CH3C(C)CHC(C)CH* on Ru(0001) was studied in rev-vdW-DF2, where its sum of net atomic Bader charges over the adsorbate equals -1.30 e, its Δφ on adsorption at 1.02 nm² per adsorbate equals -0.66 eV and its upper end of the adsorbate's harmonic vibrational spectrum equals 3024 cm-1. Within r2SCAN+rVV10, Hf(NMe2)4 adsorbed on Ge(100)-(2×1), with one OH and one H on each dimer, and every OH on the same side of the row (molecular adsorbate, areal density 0.78 nm⁻²) (remark: at best metastable, as a reacted form is lower in r2SCAN+rVV10) is found to have an adsorbate charge state from Bader charge analysis (net charge, electron gain negative) of 0.04 e and an adsorption-induced vacuum level shift of 0.18 eV. atomic Cl adsorbed on hydroxylated β-Ga2O3(010), with 5.8 terminal OH and 5.8 bridging OH per nm² (coverage of 0.73 nm⁻²) was studied in r2SCAN+rVV10, where its adsorbate charge state from Bader charge analysis (net charge, electron gain negative) equals -0.36 e, its adsorption-induced vacuum level shift equals 0.20 eV and its absolute Hirshfeld spin moment of the adsorbate equals 0.46 μB. Within r2SCAN+rVV10, amorphous SiO2 bearing 4.1 OH per nm², with adsorbed HfBr4 (molecular adsorbate, areal density 0.69 nm⁻²) (remark: distant slab atoms move, so it may depend on the cell's size; one small patch, and a learned potential made the glass; the surface is metastable, as it has a lower form) is found to have an adsorbate charge state from Bader charge analysis (net charge, electron gain negative) of -0.01 e and an adsorption-induced vacuum level shift of 0.60 eV. SiH3 adsorbed on Si-terminated CoSi2(111) precovered with 1.8 PF3 per nm² (1.12 nm² cell) was studied in rev-vdW-DF2, where its sum of net atomic Bader charges over the adsorbate equals 0.05 e, its change in surface work function after adsorption equals 0.01 eV and its upper end of the adsorbate's harmonic vibrational spectrum equals 2071 cm-1. Mo(CO)6 adsorbed on TiN(111), with a full layer of O in the places of the next N, and H on one O in three (coverage 1.08 per nm², intact) was studied in r2SCAN+rVV10 (remark: an idealized termination), where its adsorbate charge state from Bader charge analysis (net charge, electron gain negative) equals 0.01 e and its Φ(with adsorbate) − Φ(without adsorbate) equals -0.34 eV. Within rev-vdW-DF2, CCHCHCCCHO* on Rh(211) is found to have a sum of net atomic Bader charges over the adsorbate of -0.88 e, a Δφ on adsorption at 1.07 nm² per adsorbate of -0.59 eV and an upper end of the adsorbate's harmonic vibrational spectrum of 3047 cm-1. SiHI2 adsorbed on Ru/Si-terminated CsCl-type RuSi(110) was studied in rev-vdW-DF2, where its sum of net atomic Bader charges over the adsorbate equals 0.06 e, its Δφ on adsorption at 0.97 nm² per adsorbate equals -0.42 eV and its upper end of the adsorbate's harmonic vibrational spectrum equals 2088 cm-1.